First-principles data

Calculations on C6F4Br2 (P21/c) with HSE06+D3(BJ) yield a calculated band gap of 4.4 eV.